With hybrid DFT (HSE06), we obtain for SrNiF4 (Cmcm) a calculated lowest direct bandgap of 6.40 eV.

With r²SCAN+rVV10, we obtain for orthorhombic CrTeI (Pmmn) an elastic constant C11 of 77.9 GPa, an elastic constant C12 of 17.4 GPa, an elastic constant C13 of 11.3 GPa, an elastic constant C22 of 94.5 GPa, an elastic constant C23 of 14.8 GPa and an elastic constant C33 of 20.0 GPa.

Calculations on tetragonal Zr2VAg (P4/mmm) with DFT (r2SCAN) yield a Zr 4d PDOS at E_F (states/eV/Zr atom) of 0.91, a V 3d PDOS at E_F (states/eV/V atom) of 0.58 and an Ag 4d PDOS at E_F (states/eV/Ag atom) of 0.075.

Calculations on monoclinic CaFe3O(PO4)3 (P21/m) with r²SCAN+U yield an effective DOS N_v (T = 300 K) of 4.1e+20 cm^-3, an energy separation to the next valence band of the same spin of 0.00 eV and an energy separation between the spin-up and spin-down valence-band maxima of 0.03 eV.

Calculations on monoclinic Li2PtO3 (C2/m) with DFT (r2SCAN) yield an elastic constant C44 of 44.4 GPa, an elastic constant C55 of 48.9 GPa, an elastic constant C66 of 65.1 GPa, an elastic constant C15 of 10.9 GPa, an elastic constant C25 of -9.8 GPa and an elastic constant C35 of 0.9 GPa.

With DFT (r2SCAN), we obtain for tetragonal TbNi4As2 (P42/mnm) an interband ε_2 at 3 eV of 9.6 and an interband ε_2 at 5 eV of 9.0.

With r²SCAN+rVV10, we obtain for TiTeS (P3m1) a bulk modulus K of 33 GPa.

With r²SCAN+rVV10, we obtain for orthorhombic Ba2ZrS4 (Pnma) an electron effective mass m_n* (density of states) of 0.59 m_0, an effective DOS N_c (T = 300 K) of 1.1e+19 cm^-3, an energy separation to the next conduction band of 0.37 eV, a hole effective mass of 1.4 m_0, a hole DOS effective mass of 2.3 m_0 and an effective DOS N_v (T = 300 K) of 8.7e+19 cm^-3.

Calculations on tetragonal HfAu2Zn (P4/mmm) with DFT (r2SCAN) yield an average partial charge on hafnium by Bader partitioning of 1.62 e, an average partial charge on gold by Bader partitioning of -1.07 e and an average partial charge on zinc by Bader partitioning of 0.52 e.

With r²SCAN+rVV10, we obtain for triclinic C14H14ClNO6 (P-1) an atomic volume of 9.2 A^3/atom.

Calculations on Co3TeO8 (C2/c) with r²SCAN+U+rVV10 yield a Curie temp. of 25 K, a T_MF of 77 K, an asymptotic Curie temperature of 77 K and a bandwidth of spin-wave excitations of 77 meV.

Calculations on triclinic Cr4OF11 (P1) with r²SCAN+U yield an elastic constant C45 of -1.5 GPa, an elastic constant C46 of 0.1 GPa and an elastic constant C56 of -4.7 GPa.

With DFT (r2SCAN), we obtain for NaYbAsS4 (Ama2) an Yb 5d electron count per atom (filled states) of 1.5, an Yb 4f electron count per atom (filled states) of 13.8, a centroid of the occupied Yb 4f PDOS (E_VBM = 0) of -0.08 eV, an As 4s electron count per atom (filled states) of 1.4, a centroid of the occupied As 4s PDOS (E_VBM = 0) of -13.81 eV and an As 4p electron count per atom (filled states) of 2.7.

Calculations on hexagonal Y3CoGa3Si2 (P-62m) with DFT (r2SCAN) yield a Co–Ga nearest-neighbor distance of 2.61 Å, a Ga–Si nearest-neighbor distance of 2.69 Å and an Y–Co nearest-neighbor distance of 2.75 Å.

With DFT (r2SCAN), we obtain for hexagonal Sc2Mg3Al3 (P-6m2) a Sc 3d PDOS at E_F (states/eV/Sc atom) of 1.05 and an Al 3p PDOS at E_F (states/eV/Al atom) of 0.33.

With DFT (r2SCAN), we obtain for Sn-119 Mossbauer data on monoclinic Mg2In3Sn4 (C2/m) an average isomer shift relative to CaSnO3 or SnO2 of 2.42 mm/s.